Calculated properties

At the hybrid DFT (HSE06) level, a N dopant on an O site adjacent to an Al dopant on a Hf site in m-hafnium oxide (charge +3, spin 1/2, on the O site with 3 Hf at a mean 2.08 Å, about C1 symmetry, nucleus: Hf with 7 O at 2.02 to 2.38 Å, 3.36 Å from the atom with the most spin) (remark: the isotropic part lacks core polarization) shows a principal ¹⁷⁷Hf hyperfine value (smallest in size) of 5.74 MHz, a principal ¹⁷⁷Hf hyperfine value (middle in size) of 5.82 MHz and a principal ¹⁷⁷Hf hyperfine value (largest in size) of 8.29 MHz.